TaNbPSbS₂ [Cm, No. 8], m/n superlattice, m = 1, n = 1; PBEsol; computed band gap: 0.00 eV
Hf2N [P42/mnm]; MACE-MPA-0 (machine-learned potential); formation enthalpy: -1.29 eV per atom
MoSSe, sheet, two layers, turned 180°, S over a hollow; rev-vdW-DF2 (remark: doubtful); IP: 4.76 eV
CoPtAl2 [P21]; PBEsol; formation enthalpy: -0.73 eV per atom
Cu3TeSe [P4mm], 1 + 1 superlattice; PET-OMat-S (machine-learned potential); elastic stiffness constant C44: 21.42 GPa; highest zone-center phonon frequency of the computed cell: 204.9 cm-1; Poisson's ratio (Voigt–Reuss–Hill average): 0.344; longitudinal wave velocity of the polycrystalline aggregate: 3.748 km s⁻¹; isotropic aggregate VS: 1.829 km s⁻¹; Debye temperature from elastic wave velocities: 232.8 K
TaNbSi₂C₄ [P3m1, No. 156], m/n superlattice, m = 1, n = 1; PET-OMAD-S (machine-learned potential); bulk elastic modulus: 196 GPa
Ta₂Nb₂Si₃Ge [Pm, No. 6]; r2SCAN (remark: doubtful: it includes the strain energy of another functional's geometry); formation enthalpy: -0.26 eV per atom
YTaSiGe [Pc], 2 + 2 superlattice; r2SCAN; DOS near EF (about ±0.4 eV): 0.322 states/eV per atom
LiBiTiSnO₆ [R3, No. 146], m/n superlattice, m = 1, n = 1; r2SCAN; formation enthalpy: -2.16 eV per atom
Co₂NiPdGeSi₃ [Pm, No. 6], m/n superlattice, m = 2, n = 2; PBEsol; DOS near EF (about ±0.4 eV): 0.335 states/eV per atom
BiSbSTe₂, two-dimensional crystal, double layer, interlayer rotation 180°, Te at the S top site; PBE+D3; computed band gap: 0.59 eV
WS₂ (tungsten disulfide), two-dimensional crystal; PBEsol; computed band gap: 1.97 eV
ordered Ta₀.₅Nb₀.₅N [P6̄m2, No. 187]; PBE; lattice parameter a: 2.956 Å; c-axis lattice parameter: 11.57 Å; density: 11.46 g/cm^3; mean nearest-neighbour (NN) spacing: 2.233 Å; average distance between N and its 6 nearest neighbours: 2.237 Å
LiAgTa₂O₆ [R3̄, No. 148], m/n superlattice, m = 2, n = 2; MACE-MPA-0 (machine-learned potential); formation enthalpy: -2.49 eV per atom
AlInGa₂N₂As₂ [Pm, No. 6], m/n superlattice, m = 1, n = 1; WC; DOS near EF (about ±0.4 eV): 0.113 states/eV per atom
InAlGaN3 [Pmm2], 1 + 1 superlattice; PBEsol+D3(BJ); computed band gap: 1.02 eV
Sb₂SSeI₂ [Pmn2₁, No. 31]; PBE+D3(BJ); CBM effective mass: 0.33 m₀
AgNi₂Sn [Pmm2, No. 25]; MACE-MPA-0 (machine-learned potential); formation enthalpy: 0.01 eV per atom
ZrCrCN [P3m1, No. 156]; PBEsol; lattice parameter a: 3.019 Å; c-axis lattice parameter: 5.396 Å; density: 6.599 g/cm^3; mean nearest-neighbour (NN) spacing: 2.137 Å; average distance between Zr and its 6 nearest neighbours: 2.302 Å
Al₃P₂As [Cm, No. 8]; PBEsol+D3; V/N: 21.0 Å³ per atom
InGaTe2, sheet, two layers, parallel, Te over a hollow; PBE0+D3(BJ)-ATM; computed direct gap Eg,dir: 2.193 eV
Li₂TaNbO₆ [R3, No. 146]; r2SCAN; formation enthalpy: -2.92 eV per atom
SnGeSi₄ [Pmma, No. 51], m/n superlattice, m = 2, n = 2; GFN1-xTB (tight binding); V/N: 23.8 Å³ per atom
YScIn₂N₄ [Cm, No. 8]; r2SCAN; lattice parameter a: 11.00 Å; lattice constant b: 3.328 Å; c-axis lattice parameter: 5.710 Å; density: 6.757 g/cm^3; mean nearest-neighbour (NN) spacing: 2.296 Å; ∠(a, c) of the conventional cell: 99.33 deg
WTe₂ (tungsten ditelluride), two-dimensional crystal, double layer, 180° relative rotation, Te facing a hollow of the other layer; PBEsol; IP: 4.77 eV
BiSbTe₃, two-dimensional crystal; PET-MAD-S 1.6+D3(BJ) (machine-learned potential); formation enthalpy: -0.15 eV per atom
LiCuClBr [Pm], 1 + 1 superlattice; PBEsol; modulus of rigidity (Hill average): 8.53 GPa; isotropic Young's modulus in the Voigt–Reuss–Hill (VRH) scheme: 23.73 GPa; highest zone-center phonon frequency of the computed cell: 379.1 cm-1; Poisson's ratio (Voigt–Reuss–Hill average): 0.391; longitudinal wave velocity of the polycrystalline aggregate: 3.604 km s⁻¹; isotropic aggregate VS: 1.525 km s⁻¹
Bi₂S₃ (bismuth sulfide), two-dimensional crystal, bilayer, parallel stacking, S above subsurface S; PBE+D3(BJ); electron affinity χ: 5.31 eV
YScIn [P3m1, No. 156], m/n superlattice, m = 2, n = 2; SevenNet-0 (machine-learned potential); formation enthalpy: -0.40 eV per atom
Ta₂NbCN₂ [Amm2, No. 38]; r2SCAN; formation enthalpy: -1.06 eV per atom
In₂Al₂As₂BiSb [Pmm2, No. 25], m/n superlattice, m = 2, n = 2; PBEsol; density: 5.466 g/cm^3; mean nearest-neighbour (NN) spacing: 2.594 Å; lattice parameter a: 4.375 Å; lattice constant b: 17.25 Å; c-axis lattice parameter: 6.152 Å; average distance between Sb and its 4 nearest neighbours: 2.715 Å
ordered Sn₀.₅Si₀.₂₅Ge₀.₂₅ [P2/c, No. 13], m/n superlattice, m = 2, n = 2; SCAN; DOS near EF (about ±0.4 eV): 0.181 states/eV per atom